First-principles data

According to HSE06, Li2CeCl6 [P-31c, No. 163] has a calculated Eg (direct) of 3.22 eV and a calculated energy gap including spin-orbit interaction of 3.14 eV.
At the r2SCAN+rVV10 level, Zn2SnSe4 [P-42m, No. 111] shows a calculated Eg (direct) of 0.84 eV and a calculated energy gap including spin-orbit interaction of 0.78 eV.
According to r2SCAN, KRaSiO3(OH) [P2_1, No. 4] has a calculated Eg (direct) of 4.38 eV and a calculated energy gap including spin-orbit interaction of 4.34 eV.
According to HSE06, Cs2MnTiTe4 [Fddd, No. 70] has a calculated Eg (direct) of 1.67 eV and a calculated energy gap including spin-orbit interaction of 1.34 eV.
At the HSE06 level, Na3Ho2ScTe6 [C2/m, No. 12] (remark: 4f levels left out) shows a calculated Eg (direct) of 2.38 eV, a calculated energy gap including spin-orbit interaction of 1.35 eV and a calculated Eg^dir (with SOC) of 2.08 eV.
According to HSE06, K3Tm2BiSe6 [C2/m, No. 12] (remark: 4f levels left out) has a calculated Eg (direct) of 3.56 eV.
At the HSE06 level, MgInBr3 [Pnma, No. 62] shows a calculated Eg (direct) of 2.88 eV and a calculated energy gap including spin-orbit interaction of 2.41 eV.
At the HSE06 level, d-type potassium trifluorocuprate(II) shows a calculated Eg (direct) of 4.46 eV.
At the r2SCAN+rVV10 level, SrB2Se4 [R-3, No. 148] shows a calculated Eg (direct) of 2.70 eV.
According to HSE06, C12H8N2O4Zn [Fdd2] has a calculated Eg (direct) of 4.74 eV and a calculated energy gap including spin-orbit interaction of 4.73 eV.
At the HSE06 level, C2H6AlF4N5 [Fdd2, No. 43] shows a calculated Eg (direct) of 5.79 eV and a calculated energy gap including spin-orbit interaction of 5.72 eV.
At the HSE06 level, FeInTeO6 [P4_2nm, No. 102] shows a calculated Eg (direct) of 3.40 eV and a calculated energy gap including spin-orbit interaction of 3.41 eV.